Task: estimate the DD-PBE0 on HSE06 geometries result for Y on Al's site next to interstitial N in wurtzite AlN (space group P63mc) (charge +1, spin 1, about C1 symmetry).
Answer: total spin-up minus spin-down population of the Al atoms 0.12 electrons, total spin-up minus spin-down population of the N atoms 1.83 electrons and total spin-up minus spin-down population of the Y atoms 0.05 electrons

Q: What does r²SCAN on HSE06 geometries give for Al on Y's site next to Ca on Y's site in cubic Y2O3 (space group Ia-3) (charge 0, spin 1/2, on the Y site with 6 O at a mean 2.28 Å and the Y site with 6 O at a mean 2.28 Å, about C1 symmetry) (remark: a lower, rearranged state exists)?
A: The total spin-up minus spin-down population of the Al atoms is -0.01 electrons, the total spin-up minus spin-down population of the Ca atoms is 0.00 electrons, the total spin-up minus spin-down population of the O atoms is 1.03 electrons and the total spin-up minus spin-down population of the Y atoms is -0.02 electrons.

Task: estimate the PBEsol on HSE06 geometries result for a substitutional N impurity at the O site complexed with a substitutional Mg impurity at the Al site in corundum (aluminum(III) oxide) (+3 charge state, S = 1/2, symmetry close to C1).
Answer: total spin-up minus spin-down population of the Al atoms 0.04 electrons, total spin-up minus spin-down population of the Mg atoms 0.01 electrons, total spin-up minus spin-down population of the N atoms 0.58 electrons and total spin-up minus spin-down population of the O atoms 0.38 electrons